{"compound": "initially bare Ge(100), with buckled dimers (p(2×2)), then modified (added Br: 6.3 per nm²)", "system": "recoil ejection of GeBr from the surface, kick along the outward normal to the group GeBr as a whole, which has 3 Ge-Ge bonds to the surface and whose Ge lies 2.18 Å below the highest atom, 1.28 nm² cell at 0 K", "method": "r2SCAN molecular dynamics", "remark": "not checked against measurements", "estimated residual outward kinetic energy of GeBr after escape, for a recoil energy of 7.012 eV [eV]": 0.21}